| compound | symmetry | case | functional | remark | result |
|---|---|---|---|---|---|
| Al₂CaSi₆O₁₆ | P1 | - | r2SCAN meta-GGA | - | volume per atom 13.3 Å^3/atom |
| PtRu₂U | P4/mmm | - | r2SCAN meta-GGA | - | shear elastic modulus 120 GPa; Young's modulus E 311 GPa |
| Fe3Co4Ge2 | P-3m1 | (01-13) surface | r2SCAN meta-GGA | - | H₂O adsorption energy using the regularized-restored SCAN (r²SCAN) functional -0.49 eV; NH₃ adsorption energy using the regularized-restored SCAN (r²SCAN) functional -0.90 eV; r2SCAN adsorption energy difference (H₂O minus NH₃) 0.414 eV |
| NiTh₂P₂ | P6₃/mmc | (112̄8) surface, non-spin-polarized | r2SCAN meta-GGA | - | electron work function 3.02 eV |
| Hf7Zr8ReO32 | I-42m | - | r2SCAN meta-GGA | - | E_f -3.56 eV per atom |
| sulvanite copper niobium sulfide | P4̄3m | (100) surface | r2SCAN meta-GGA | may be polar | γ_surf 0.70 J/m² |
| C15 Fe₂Hf | - | (311) surface | r2SCAN meta-GGA | on (311), with the saddle 0.59 eV below the gas | activation barrier E_a for dissociative adsorption of NH₃(g) calculated with the r2SCAN functional 0.00 eV |
| FeCo2Sn2 | Pmma | - | r2SCAN meta-GGA | - | E_f 0.09 eV per atom |